DFT results

* amorphous InGaZnO4 (cooled at 3 K/ps), In atom (neighbours O at 2.10, 2.11, 2.15, 2.18, 2.19 and 2.26 Å; nearest metal Ga at 2.98 Å), defect-free, quenched sample 7: DFT (r2SCAN) (remark: not checked against measurements; a learned potential made the glass) initial-state ΔBE(In 1s) vs. the In mean in the defect-free film -0.62 eV